DFT results

Q: What does transition-state theory on HSE06-D3(BJ)//r²SCAN+rVV10 give for the reaction H2O(g) → OH* + H* (dissociative adsorption; OH goes to the Si atom and H to the C atom) at an atom of a step's edge and a top atom bonded to it (bare C and bare Si) on otherwise H-covered 4H-SiC(0001) with bilayer steps (2.62 nm² cell) (remark: r2SCAN+rVV10 missed its lab check on barriers)?
A: The log10 k (s⁻¹) for barrier crossing from the adsorbed state, 1100 °C is 12.0, the log10 k (s⁻¹) for barrier crossing from the adsorbed state, 1350 °C is 12.1 and the log10 k (s⁻¹) for barrier crossing from the adsorbed state, 1600 °C is 12.2.

Task: estimate the transition-state theory on ωB97M-V//r²SCAN+rVV10 result for the etch step (*Si)Ge(OH)3 → *Si(OH) + Ge(OH)2(g) (Ge(OH)2 leaving) on Si(111) with a full layer of H, one on each top Si atom (1.15 nm² cell) (remark: r2SCAN+rVV10 missed its lab check on barriers).
Answer: log10 of the rate coefficient for barrier crossing in s⁻¹ at 25 °C -6.4, log10 of the rate coefficient for barrier crossing in s⁻¹ at 250 °C 1.7 and log10 of the rate coefficient for barrier crossing in s⁻¹ at 600 °C 5.9

Q: What does transition-state theory on r²SCAN+rVV10 give for the reaction O-H* + O-AlEt2* → (O)2AlEt* + C2H6 (later ligand exchange; following O-H* + AlEt3 → O-AlEt2* + C2H6; the grafted Al is bonded to one O and one OH of the surface) on OH-terminated amorphous SiO2 (4.1 OH/nm²) (1.45 nm² cell) (remark: this method missed its lab check on barriers; a higher saddle may lie on the way; one patch of a glass that a learned potential made)?
A: The log10 of the rate coefficient for crossing the barrier, in s⁻¹, at 100 °C is 5.7, the log10 of the rate coefficient for crossing the barrier, in s⁻¹, at 200 °C is 7.1, the log10 of the rate coefficient for crossing the barrier, in s⁻¹, at 300 °C is 7.9 and the log10 of the rate coefficient for crossing the barrier, in s⁻¹, at 400 °C is 8.6.

Q: What does transition-state theory on r²SCAN+rVV10 give for the reaction TaCl5 → TaCl4* + Cl* (dissociative adsorption) on clean Ru(0001) (1.01 nm² cell) (remark: this method missed its lab check on barriers)?
A: The log10 k (s⁻¹) for barrier crossing from the adsorbed state, 100 °C is 11.3, the log10 k (s⁻¹) for barrier crossing from the adsorbed state, 200 °C is 11.5, the log10 k (s⁻¹) for barrier crossing from the adsorbed state, 300 °C is 11.7 and the log10 k (s⁻¹) for barrier crossing from the adsorbed state, 400 °C is 11.8.

Q: What does transition-state theory on r²SCAN+rVV10 give for the etch step *ReF5 + *F → ReF6(g) (the Re is an adatom, and takes F from the terrace) on Re(0001) with 1.0 F per nm² on its terrace (1.05 nm² cell) (remark: not checked against measurements; a higher saddle may lie on the way; the products lie above the transition state)?
A: The log10 of the rate coefficient for barrier crossing in s⁻¹ at 25 °C is -7.6, the log10 of the rate coefficient for barrier crossing in s⁻¹ at 250 °C is 0.9 and the log10 of the rate coefficient for barrier crossing in s⁻¹ at 600 °C is 5.3.

Q: What does transition-state theory on RPBE//r²SCAN+rVV10 give for the reaction NH2* + H* → NH3(g) (recombinative desorption) at two neighbouring top atoms (Ga-NH2 and Ga-H) on H-passivated Al0.25Ga0.75N(0001), except at the reaction site (H on three top atoms in four, 1.04 nm² cell) (remark: r2SCAN+rVV10 missed its lab check on barriers; one random arrangement of the alloy; the products lie above the transition state; the surface rearranged as it relaxed)?
A: The log10 of the rate coefficient for crossing the barrier, in s⁻¹, at 700 °C is 7.0, the log10 of the rate coefficient for crossing the barrier, in s⁻¹, at 900 °C is 8.1 and the log10 of the rate coefficient for crossing the barrier, in s⁻¹, at 1100 °C is 9.0.

Task: estimate the transition-state theory on rev-vdW-DF2//r²SCAN+rVV10 result for the etch step *TiF3 + *F → TiF4(g) (the Ti is an adatom, and takes F from the terrace) on Ti(0001) with its terrace covered by 0.8 F per nm² (1.19 nm² cell) (remark: not checked against measurements; a higher saddle may lie on the way; its electronic state is in doubt; r2SCAN+rVV10's magnetism here may be an artefact; the products lie above the transition state).
Answer: log10 of the rate coefficient for barrier crossing in s⁻¹ at 25 °C 2.3, log10 of the rate coefficient for barrier crossing in s⁻¹ at 250 °C 6.9 and log10 of the rate coefficient for barrier crossing in s⁻¹ at 600 °C 9.4

Task: estimate the transition-state theory on r²SCAN+rVV10 result for the etch step (*N)2SiF2 + HF(g) + NH3(g) → (*N)SiF3 + *NH + NH3(g) (HF breaking the Si-N back bond, with NH3 as the proton's relay; once the site has reacted with 1 HF; the site also has a dative bond to *NH2) on β-Si3N4(0001) with 6.0 NH2 and 6.0 NH per nm² (1.50 nm² cell) (remark: this method missed its lab check on barriers).
Answer: log10 k (k in s⁻¹) at 25 °C, starting from the adsorbed state -13.2, log10 k (k in s⁻¹) at 250 °C, starting from the adsorbed state -2.3 and log10 k (k in s⁻¹) at 600 °C, starting from the adsorbed state 3.5

Task: estimate the transition-state theory on r²SCAN+rVV10 result for the reaction Si-H* + MoO2Cl2 → Si-MoO2Cl* + HCl (ligand exchange on a hydrogen-ended surface) on dimerized Si0.5Ge0.5(100)-2×1 with one H adsorbed at each end of every dimer (1.22 nm² cell) (remark: not checked against measurements; one random arrangement of the alloy).
Answer: log10 k (s⁻¹) for barrier crossing from the adsorbed state, 300 °C 2.3 and log10 k (s⁻¹) for barrier crossing from the adsorbed state, 400 °C 3.9

Task: estimate the transition-state theory on rev-vdW-DF2//r²SCAN+rVV10 result for the ligand transfer Cl* + Sn(acac)2 → acac* + SnCl(acac), which hands acac to a top Mg atom (originally bonded to 5 Cl) on MgCl2(10-14) (1.56 nm² cell) (remark: r2SCAN+rVV10 missed its lab check on barriers; a lower path may exist; the products lie above the transition state).
Answer: log10 k (k in s⁻¹) at 150 °C, starting from the adsorbed state 4.6, log10 k (k in s⁻¹) at 250 °C, starting from the adsorbed state 6.1 and log10 k (k in s⁻¹) at 350 °C, starting from the adsorbed state 7.0

Task: estimate the transition-state theory on rev-vdW-DF2//r²SCAN+rVV10 result for the etch step *NH2 + *NH → *N + NH3(g) (NH3 forming from NH2 and a neighbouring NH; once the site has reacted with 3 HF) on GaN(10-10) (clean surface) (0.99 nm² cell) (remark: not checked against measurements; the initial surface may have a lower form; the products lie above the transition state).
Answer: log10 rate constant for passage through the transition state (s⁻¹, T = 25 °C) -33.3, log10 rate constant for passage through the transition state (s⁻¹, T = 250 °C) -13.0 and log10 rate constant for passage through the transition state (s⁻¹, T = 600 °C) -2.2

Task: estimate the transition-state theory on rev-vdW-DF2//r²SCAN+rVV10 result for the reaction O-H* + SiMe3Cl → O-SiMe3* + HCl (first ligand exchange) on hydroxylated m-HfO2(-111) (2.3 terminal OH nm⁻², 2.3 bridging OH nm⁻²) (1.31 nm² cell) (remark: r2SCAN+rVV10 missed its lab check on barriers; a lower path may exist; the saddle may be that of another motion).
Answer: log10(k/s⁻¹) from an intermediate at 100 °C 0.4, log10(k/s⁻¹) from an intermediate at 200 °C 3.1, log10(k/s⁻¹) from an intermediate at 300 °C 4.8 and log10(k/s⁻¹) from an intermediate at 400 °C 6.0

Task: estimate the transition-state theory on ωB97M-V//r²SCAN+rVV10 result for the reaction CH3* + H* → CH4(g) (recombinative desorption) at two bonded surface atoms (Ga-CH3 and N-H) on otherwise clean GaN(10-10), with one Al atom in the nearest like top site that isn't bonded to the site (1.32 nm² cell) (remark: r2SCAN+rVV10 missed its lab check on barriers).
Answer: log10 of the rate coefficient for crossing the barrier, in s⁻¹, at 700 °C 0.3, log10 of the rate coefficient for crossing the barrier, in s⁻¹, at 900 °C 2.5 and log10 of the rate coefficient for crossing the barrier, in s⁻¹, at 1100 °C 4.1

Q: What does transition-state theory on ωB97M-V//r²SCAN+rVV10 give for the reaction O-H* + HfCl4 → O-HfCl3* + HCl (first ligand exchange) on OH-terminated α-Al2O3(0001) with a bridging-OH coverage of 15.3 per nm² (1.37 nm² cell) (remark: r2SCAN+rVV10 missed its lab check on barriers)?
A: The log10 k (s⁻¹) for barrier crossing from the adsorbed state, 100 °C is -1.3, the log10 k (s⁻¹) for barrier crossing from the adsorbed state, 200 °C is 1.7, the log10 k (s⁻¹) for barrier crossing from the adsorbed state, 300 °C is 3.7 and the log10 k (s⁻¹) for barrier crossing from the adsorbed state, 400 °C is 5.1.

Q: What does transition-state theory on rev-vdW-DF2//r²SCAN+rVV10 give for the reaction H* + H* → H2(g) (recombinative desorption) at the two atoms of one dimer (Si-H and Si-H) on Si(001)-2×1 surface with a single subsurface Sn atom beneath the reactive site, otherwise clean (2.36 nm² cell) (remark: r2SCAN+rVV10 missed its lab check on barriers)?
A: The log10 of the rate coefficient for crossing the barrier, in s⁻¹, at 400 °C is -3.4, the log10 of the rate coefficient for crossing the barrier, in s⁻¹, at 600 °C is 0.5, the log10 of the rate coefficient for crossing the barrier, in s⁻¹, at 800 °C is 3.0 and the log10 of the rate coefficient for crossing the barrier, in s⁻¹, at 1000 °C is 4.6.

Task: estimate the transition-state theory on HSE06-D3(BJ)//r²SCAN+rVV10 result for the reaction CH3* + H* → CH4(g) (recombinative desorption) at two bonded surface atoms (Ga-CH3 and As-H) on otherwise clean GaAs(111)A-2×2 (1.66 nm² cell) (remark: r2SCAN+rVV10 missed its lab check on barriers; a higher saddle may lie on the way).
Answer: log10 of the rate coefficient for crossing the barrier, in s⁻¹, at 400 °C 1.8, log10 of the rate coefficient for crossing the barrier, in s⁻¹, at 550 °C 3.9 and log10 of the rate coefficient for crossing the barrier, in s⁻¹, at 700 °C 5.3